First-principles data

compound  space group  system  theory  remark  result
orthorhombic calcium lanthanum germanide (CaLaGe$_{3}$)  Cmcm  -  DFT (r2SCAN)  -  formation energy -0.7 eV per atom
Ba2PdGe3  P6/mmm  -  DFT (r2SCAN)  -  shear modulus 30 GPa; Young's modulus 76 GPa
Ni2SnRe2TeO14  P3  -  r2SCAN+U+rVV10  -  theoretical least direct gap 3.47 eV; theoretical band gap with spin-orbit coupling 3.34 eV
monoclinic K$_{4}$PdP$_{2}$O$_{8}$  C2/m  -  hybrid DFT (HSE06)  -  theoretical least direct gap 4.19 eV; theoretical band gap with spin-orbit coupling 4.15 eV; density 2.93 g/cm³; energy above competing phases -12 meV/atom
orthorhombic Ga$_{2}$In$_{12}$MnMgLiAs$_{16}$(100) slab  Fmm2  -  r2SCAN+rVV10  -  surface energy 0.7 J/m²
HfZrO4  Pmma  (011) surface  DFT (r2SCAN)  on (011), with the saddle 0.54 eV below the gas  barrier to splitting gaseous H2O in the try's functional 0.00 eV
monoclinic lithium nickel cobalt oxide (Li$_{2}$NiCoO$_{4}$)  P2/m  -  r2SCAN+U  -  bulk modulus 145 GPa
cubic GeSi$_{3}$C$_{4}$  P$\bar{4}$3m  -  r2SCAN+rVV10  -  formation energy -0.2 eV per atom
inverse Heusler Mn2CoSi  F-43m  elements: metals  DFT (r2SCAN)  -  energy of the cheapest swap of two unlike atoms -0.39 eV
orthorhombic strontium niobium oxide (Sr$_{2}$NbO$_{4}$)  Cmce  -  DFT (r2SCAN)  -  volume 15 Å³ per atom
rhombohedral Zr$_{2}$Ta$_{4}$Ni$_{6}$Al intermetallic  R$\bar{3}$m  -  DFT (r2SCAN)  -  volume 14 Å³ per atom
orthorhombic NbBiRbCs$_{4}$O$_{3}$  Cmc2$_{1}$  -  r2SCAN+rVV10  -  volume 39 Å³ per atom